Simulation summary

trigonal AuAlO2 (space group P3m1) | MACE-MPA-0 (machine-learned potential) (remark: without LO-TO splitting) | highest zone-center phonon frequency 797 cm⁻¹